DFT results

At the transition-state theory on r2SCAN+rVV10 level, Ir/Ag(110) (single adatom) (remark: this method missed its lab check on barriers; the adatom is metastable, as it's lower once it enters or rearranges the surface; functionals disagree on its spin) shows a per-path rate constant for hopping in the direction with the second-lowest barrier at 25 °C of 4e-20 s⁻¹, a per-path rate constant for hopping in the direction with the second-lowest barrier at 100 °C of 1e-13 s⁻¹, a per-path rate constant for hopping in the direction with the second-lowest barrier at 250 °C of 2.2e-06 s⁻¹ and a per-path rate constant for hopping in the direction with the second-lowest barrier at 400 °C of 0.024 s⁻¹.
According to transition-state theory on rev-vdW-DF2 with r2SCAN+rVV10's prefactor, a single Au atom adsorbed on the bare (-111) surface of monoclinic HfO2 (remark: the same calculation in r2SCAN+rVV10 missed its lab check on barriers) has a per-path rate constant for hopping in the direction with the second-lowest barrier at 25 °C of 450000 s⁻¹, a per-path rate constant for hopping in the direction with the second-lowest barrier at 100 °C of 1.1e+07 s⁻¹, a per-path rate constant for hopping in the direction with the second-lowest barrier at 250 °C of 4e+08 s⁻¹ and a per-path rate constant for hopping in the direction with the second-lowest barrier at 400 °C of 2.9e+09 s⁻¹.